With r2SCAN+rVV10, we obtain for a free-standing (011) film of 8 cation layers cut from antipolar orthorhombic (Pbca) HfO2 (indexed on a 10.0 × 5.2 × 5.0 Å cell, with 6 H2O taken up on each face per 72 Å² cell) (remark: not checked against measurements) a Δd_1,2/d_bulk (cation layers counted from the surface, average of both surfaces) of -4.0 %, a Δd_2,3/d_bulk (cation layers counted from the surface, average of both surfaces) of 1.5 %, a Δd_3,4/d_bulk (cation layers counted from the surface, average of both surfaces) of -0.7 % and a Δd_4,5/d_bulk (cation layers counted from the surface, average of both surfaces) of 0.6 %.
With r2SCAN, we obtain for Pca2₁ ZrO2:C (1.56% anion-site substitution, 1.56% of O sites vacant for charge compensation) (unclamped Zr32CO62 supercell, homogeneous polarization inversion that interconverts the polar and nonpolar layers) (remark: the same calculation in r2SCAN+rVV10 missed its lab check; real films switch at far lower fields) a forward intrinsic coercive field (maximum-slope estimate from the switching path) of 5.7 MV/cm and an intrinsic coercive field for backward switching, from the steepest slope of the energy path of 5.2 MV/cm.
Calculations on a Ga atom (bonded to 4 O at 1.82 to 1.94 Å) in a-In–Ga–Zn–O with cation ratio In:Ga:Zn = 5:1:6 (pristine, quenched model 5) with LAK on r2SCAN geometries (remark: such values missed their lab check; a learned potential made the glass) yield a ⁷¹Ga QCC (C_Q) of 22.3 MHz.
With r2SCAN+rVV10, we obtain for the band of the rock of NH2 bonded to Si (3 modes per cell) at the reacting site after the step N-H* + MoO2Cl2 → N-MoO2Cl* + HCl on Si(100)-(2×1) with 0.5 ML NH2 and 0.5 ML H (one of each on every dimer, NH2 all on one side of the row) (slab model with a cell area of 1.2 nm²) (remark: the product may have lower forms) a harmonic wavenumber of the lowest mode in the band of 834 cm-1, an ω_harm (highest mode of the band) of 872 cm-1, a harmonic IR band position for out-of-plane polarization of 841 cm-1 and a harmonic frequency for in-plane polarization of 848 cm-1.
Calculations on (0001) cleavage through a layer of substitutional W on Ru sites in hexagonal ruthenium metal (Ru) (P6_3/mmc, #194) (W areal density 3.95 nm⁻², i.e. 1 per 4 in-plane primitive cells, uncharged cell, interlayer spacing 2.13 Å at the cut) with r2SCAN yield a tensile stress across the cleavage plane when rigidly opened by 2.2 Å of 7.83 GPa.
Calculations on the gas-phase ligand exchange MoHCp(CO)3 + Zn(C2H5)2 → Mo(C2H5)Cp(CO)3 + ZnH(C2H5) with transition-state theory with Eckart tunneling on ωB97M-V//ωB97X-D3(BJ) (remark: not checked against measurements; a lower saddle may exist) yield a log10 per-collision reaction probability (HPL, 100 °C) of -33.5, a log10 per-collision reaction probability (HPL, 200 °C) of -27.9, a log10 per-collision reaction probability (HPL, 300 °C) of -24.1 and a log10 per-collision reaction probability (HPL, 400 °C) of -21.5.
With HSE06, we obtain for N on the O site in bixbyite scandia (total spin moment of 1 μB in the +4 charge state and 2 μB in the +3 charge state, with a metastable structure in the +3 charge state) (remark: it has rearranged away from the named sites; one charge is never the lowest (negative U); a lower electronic state was found; from an extrapolated curve; such barriers missed their lab check, and real ones can be far lower) an electron capture barrier E_b (classical, CCD, initial charge state q = +4) of 0.41 eV.
Calculations on an interfacial O-vacancy–NH complex at the orthorhombic HfO2(100)/amorphous SiO2 interface (0.3 Å from interface 1, on the orthorhombic HfO2 side) with HSE06 (remark: one site in one model; a metastable level; this method missed its lab check) yield a Fermi energy, from the orthorhombic HfO2 VBM, at which charge states +1 and 0 are equally stable of 1.14 eV.
With unimolecular rate theory on ωB97M(2)//PBE0-D3(BJ), we obtain for gaseous RhCl(CO)2 (partial pressure 10 Pa in 100 Pa of N2) (remark: the same calculation in ωB97M-V missed its lab check on main-group rates; faster routes may be missing) a log₁₀ k_uni,tot (s⁻¹), upper bound for one-step decomposition at T = 100 °C of -12.8, a log₁₀ k_uni,tot (s⁻¹), upper bound for one-step decomposition at T = 200 °C of -6.1, a log₁₀ k_uni,tot (s⁻¹), upper bound for one-step decomposition at T = 300 °C of -1.8, a log₁₀ k_uni,tot (s⁻¹), upper bound for one-step decomposition at T = 400 °C of 1.2 and a lower bound on decomposition temperature T_dec, defined by a total one-step unimolecular rate of 0.01 s⁻¹ of 295 °C.
With ωB97M-V//r2SCAN+rVV10, we obtain for the ligand transfer F* + BCl3 → Cl* + BFCl2, which hands Cl to a top Al atom (originally bonded to 2 O and 2 F; already with 2 Cl in place of as many F) on fluorine-passivated α-Al2O3(0001) with 10.2 fluorine atoms per nm² (in-plane supercell area: 1.37 nm2) (remark: not checked against measurements; the starting surface has a lower form) an adsorption energy before reaction (negative if bound) of -0.53 eV.
Calculations on CCHCHCHCCHCHC* dissociation into CHCHCCHCHCHC* and C* on Pt(111) with rev-vdW-DF2 (remark: this method missed its lab check) yield an activation barrier relative to the adsorbed reactant of 1.38 eV.
Calculations on F on O's site in amorphous In-Ga-Zn oxide (In:Ga:Zn = 1:3:2) (at an O site originally bonded to Ga at 1.82 Å, Zn at 1.99 Å, Zn at 2.00 Å, Zn at 2.02 Å) with DD-PBE0 (remark: a learned potential made the glass; not checked against measurements; one site in one model) yield a Fermi level, counted upwards from the conduction band minimum, at which the ion takes two electrons and parts into a neutral O vacancy and a distant ion (charge +1) of -0.10 eV.